Simulation summary

Task: estimate the LDA on r2SCAN+rVV10 geometries result for (111)-oriented polar orthorhombic ZrO2 (space group Pca2_1) between short-circuited (0001)-oriented ruthenium electrodes (6 cation planes thick, hcp Ru strained to fit the film, abrupt single-domain model, polarization counted from cubic fluorite, with 1 O added for each outermost cation at its top interface, polarized away from the top interface) (remark: not checked against measurements; includes any change in the interface's reconstruction).
Answer: ΔE vs. stoichiometric interface (ref. O2, 0 K, no correction) -2.63 eV per O added